Simulation summary

Q: What does r2SCAN give for YPtGa in Pnma?
A: The bulk modulus is 122 GPa.

Q: What does PBEsol give for La3MgN in Pm-3m?
A: The bulk modulus is 61 GPa.

Q: What does r²SCAN+rVV10 give for LuWN2 in P-1?
A: The bulk modulus is 277 GPa.

Task: estimate the r2SCAN result for In2CS in I-42d.
Answer: bulk modulus 87 GPa

Task: estimate the r²SCAN+rVV10 result for TeS2 in R-3m.
Answer: bulk modulus 32 GPa

Q: What does r2SCAN give for Sm5Pt2Te2 in Cmce?
A: The bulk modulus is 66 GPa.

Task: estimate the r²SCAN+U result for CaNiP2O7 in P-1.
Answer: bulk modulus 87 GPa

Task: estimate the r2SCAN result for YZr5O12 in P1.
Answer: bulk modulus 197 GPa

Task: estimate the r²SCAN+rVV10 result for GaAl2P3 in Cc.
Answer: bulk modulus 91 GPa

Q: What does r2SCAN give for ordered Mg0.5Zn0.5O in Pmc21?
A: The bulk modulus is 137 GPa.

Q: What does r²SCAN+rVV10 give for ordered Mg0.25Hg0.25Cd0.5S in I-42m?
A: The bulk modulus is 62 GPa.

Task: estimate the r²SCAN+rVV10 result for Na3Sn4S8 in P2/m.
Answer: bulk modulus 37 GPa